formula  symmetry  functional  magnetic moment per atom [μB per atom]
Zr₂Si₃Te  Cmcm  r²SCAN+rVV10  0.0
Al₃H₄F₅  C2/c  DFT-r2SCAN  0.0